DFT results

| Compound | Space group | Theory | Result |
|---|---|---|---|
| monoclinic NaCd(CO3)2 | C2/c | DFT-r2SCAN | nearest-neighbour C–O distance 1.26 Å; nearest-neighbour Cd–O distance 2.25 Å; nearest-neighbour Na–O distance 2.32 Å |
| PtZn3 | Pmmn | DFT-r2SCAN | minimum Zn–Zn interatomic distance 2.61 Å; nearest-neighbour Pt–Zn distance 2.66 Å |
| monoclinic Cs2La2PaS6 | C2/m | r²SCAN+rVV10 | nearest-neighbour Pa–S distance 2.74 Å; nearest-neighbour La–S distance 2.89 Å; nearest-neighbour Cs–S distance 3.52 Å |
| orthorhombic Y2NiIrAl | Imm2 | DFT-r2SCAN | nearest-neighbour Ni–Al distance 2.50 Å; nearest-neighbour Ir–Al distance 2.58 Å; nearest-neighbour Y–Ni distance 2.90 Å |
| tetragonal Ca2Zn7In | P-4m2 | DFT-r2SCAN | minimum Zn–Zn interatomic distance 2.45 Å; nearest-neighbour Zn–In distance 2.67 Å; nearest-neighbour Ca–Zn distance 3.23 Å |
| Ba6Ag5Ge | Immm | DFT-r2SCAN | nearest-neighbour Ba–Ge distance 3.43 Å; nearest-neighbour Ba–Ag distance 3.49 Å |
| monoclinic W2NiPt8 | C2/m | DFT-r2SCAN | nearest-neighbour Ni–Pt distance 2.71 Å; minimum Pt–Pt interatomic distance 2.72 Å; nearest-neighbour W–Pt distance 2.72 Å |
| monoclinic Cs3La2YSe6 | C2/m | r²SCAN+rVV10 | nearest-neighbour Y–Se distance 2.91 Å; nearest-neighbour La–Se distance 3.02 Å; nearest-neighbour Cs–Se distance 3.58 Å |